Calculated properties

cubic purple gold (Fm-3m) by RPBE on rescaled r²SCAN geometries (remark: not checked against measurements) => bulk Sharvin conductance per unit area in the [10-1] direction at 300 K 0.698 ×10¹⁵ S/m²
OsAl (Pm-3m) by PBEsol + non-self-consistent spin-orbit coupling on rescaled r²SCAN geometries (remark: not checked against measurements) => bulk Sharvin conductance per unit area in the [1-21] direction at 300 K 1.25 ×10¹⁵ S/m²
tetragonal intermetallic Os2Al3 (I4/mmm) by RPBE on rescaled r²SCAN geometries (remark: not checked against measurements) => bulk Sharvin conductance per unit area in the [1-1-1] direction at 300 K 0.299 ×10¹⁵ S/m²
cubic intermetallic ScAl (Pm-3m) by DFT (r2SCAN) (remark: not checked against measurements) => bulk Sharvin conductance per unit area in the [010] direction at 300 K 0.379 ×10¹⁵ S/m²
cubic hafnium mononitride (Fm-3m) by DFT (r2SCAN) (remark: not checked against measurements) => bulk Sharvin conductance per unit area in the [100] direction at 300 K 1.07 ×10¹⁵ S/m²